{"formula": "A15 V3Al", "xc": "DFT-PBEsol", "average volume per atom [Å³ per atom]": 13.4}
{"formula": "BTe", "sg": "Fmm2", "xc": "vdW-DF-C09", "computed direct gap E_g,dir [eV]": 2.398}
{"formula": "BaSrCaFeSe6", "sg": "P42/mmc", "xc": "HISS", "computed energy gap [eV]": 0.00}
{"formula": "Ba2SnO2Se2", "sg": "P21/m", "xc": "DFT (r2SCAN)", "energy at which optical absorption first reaches 10 per micrometre [eV]": 2.992, "spectral reflectance at 589 nm [%]": 18.26, "n at 589 nm": 2.493, "k at 589 nm": 0.004, "n at 193 nm": 1.992, "k at 193 nm": 1.512}